DFT results

| Formula | Symmetry | System | Method | Remark | Result |
|---|---|---|---|---|---|
| MoWTe4 | P-6m2 | - | rev-vdW-DF2 | - | length of lattice vector a 3.549 Å; unit cell dimension c 14.11 Å; mass per unit volume 8.524 g/cc; mean NN distance 2.741 Å |
| ZrSiGe₂ | R3m | - | GGA-PBE | doubtful: the gap is so narrow that the bands may be crossed or inverted | calculated VBM–CBM gap 0.10 eV |
| MnRb₂Se₂ | Ibam | applied [010]–[100] shear of +1.8% | PET-OMat-S (machine-learned potential) | - | strain-induced change in total energy 0.274 meV atom⁻¹; τ_shear 0.138 GPa |
| GaAl4Sb5 | Cm | -1.2% biaxial strain in the (100) plane | GGA-PBE | - | atomic volume 29.7 Å³ per atom |
| Hf₃ZrO₈ | C222 | - | GGA-PBE | doubtful | hole effective mass (harmonic mean over directions) 1.652 m_e |
| MoWSe₄ | - | 2D form, uniaxial strain of +3.6% in the sheet plane, transverse to the shortest primitive vector | LAK | - | conduction band minimum below the vacuum level 3.82 eV |
| AlZnScO₄ | R3m | biaxial ε_∥ = -1%, (0001) plane | GGA-PBEsol | - | length of lattice vector a 3.182 Å; unit cell dimension c 25.44 Å; mass per unit volume 4.495 g/cc; mean NN distance 1.920 Å; shortest O–neighbor distance in the first coordination shell 1.837 Å; distance from oxygen to the furthest atom in its first coordination sphere 2.114 Å |
| Nb₂SrBa₃O₉ | P6₃/mmc | uniaxial [11̄00] strain of +1.5%, laterally clamped | GGA-PBEsol | doubtful | m_e* 1.61 m_e |
| CdCa₆Sr | P4/mmm | - | GGA-PBE | doubtful: it includes the strain energy of another functional's geometry | formation enthalpy -0.03 eV per atom |
| cadmium selenate | Cmcm | uniaxial strain ∥ [100]: +2.25% | PBE+D3 | - | m_e* 0.35 m_e |
| Zr2S3Te | Pmn21 | - | PET-MAD-S 1.6 (machine-learned potential) | doubtful: it includes the strain energy of another functional's geometry | formation enthalpy -1.46 eV per atom |
| HfZrO₄ | I4̄m2 | biaxial ε_∥ = +3%, (001) plane | HSE06@PBE | - | calculated VBM–CBM gap 5.67 eV |
| SnNiCuIn | F4̄3m | - | GGA-PBE | - | density of electronic states g(E) within roughly 0.2 eV on either side of the Fermi level 0.527 states/eV per atom; average Fermi velocity 6.874 10⁵ m/s |
| cubic RbCdCl3 | Pm-3m | on the lattice of CsCdCl3 | GGA-PBE | - | mean NN distance 2.878 Å; ⟨d⟩ from the Rb site to its 12 NNs 3.758 Å |
| Pb₅SSe₄ | I4/mmm | biaxial ε_∥ = -1.5%, (110) plane | GFN1-xTB (tight binding) | - | atomic volume 24.6 Å³ per atom |
| NbMoRu6 | P4/mmm | +2% biaxial strain in the (001) plane | LAK | - | density of electronic states g(E) within roughly 0.2 eV on either side of the Fermi level 1.006 states/eV per atom |